First-principles data

orthorhombic Nb3C [Cmcm] / vdW-DF-cx / calculated band-gap energy: 0.00 eV
CdGa4Bi4Se [R3m] / r2SCAN+SOC / calculated band-gap energy: 0.00 eV
HgSb2S2Cl2 [C2/m] / DD-r2SCANH / calculated band-gap energy: 1.87 eV
CsCl-type PdAl, [110]–[001] shear strain: +3.38% / HSE06 / calculated band-gap energy: 0.00 eV
trigonal Zr2CN [P3m1] / HSE06 / calculated band-gap energy: 0.00 eV
Sr2AuO2I [R-3m] / HSE06 / calculated band-gap energy: 3.57 eV
orthorhombic Pb3ZnS4 [Amm2] / r2SCAN0+SOC (remark: doubtful: the k-points may have missed a band edge, or a crossing of bands) / calculated band-gap energy: 1.80 eV
orthorhombic CuAsTe [Pmn21] / HISS / calculated band-gap energy: 0.00 eV
orthorhombic RbLiCdSeS [C2221] / LDA / calculated band-gap energy: 1.53 eV
monoclinic Be2Cd2Se3Te [Pm] / GW (G0W0 from r2SCAN) / calculated band-gap energy: 1.81 eV
tetragonal BeH2 [I-42d], ε_[100] = -3.6%, uniaxial / optB86b-vdW / calculated band-gap energy: 4.54 eV
monoclinic Al4Se3S3 [Cm], +1% strain along the [001] axis, no transverse cell relaxation / r2SCAN+D4 / calculated band-gap energy: 1.93 eV